Calculations on F-doped α-Ga2O3 (space group R-3c), 1.04% F on the O sublattice, 6.5×10²⁰ cm⁻³ (periodic dopants in charge state q = 0, undoped lattice parameters from r2SCAN, w/o SOC) with LAK on r²SCAN geometries (remark: the same calculation in HSE06 missed its lab check) yield a calculated doping-induced band gap change between the host-like band edges of -0.039 eV.